| crystal | space group | system | theory | result |
|---|---|---|---|---|
| Y₂TaNbO₈ | #30 | pressure: 12 GPa | r2SCAN | lattice parameter a 5.099 Å; lattice parameter b 4.490 Å; unit cell dimension c 12.67 Å; D_calc 6.635 g/cm^3; average nearest-neighbor distance 1.963 Å |
| LaCN₂Cl | #11 | -3.6% equibiaxial strain in (001), other strain components zero | PBEsol | static dielectric constant ε_0 12 |
| Nb₄Ta₃Mo₂ | #164 | pressure: 4 GPa | PET-OMat-S (machine-learned potential) | volume per atom 17 A^3/atom |
| TaNi₂Al₃ | #123 | - | RPA@r2SCAN | heat of formation -0.5 eV per atom |